Crystal & Space group & System & Functional & Result \\
\hline
(10$\bar{1}$0) Cd$_{2}$ZnS$_{3}$ surface & P6$_{3}$mc & 3.5 Å thick film & HSE12 & electron affinity 3.0 eV \\
Pd3Se & Cmcm & (100) surface, 7.7 Å film & GGA-PBEsol & density of states within about 0.2 eV of the Fermi level 0.575 states/eV per atom \\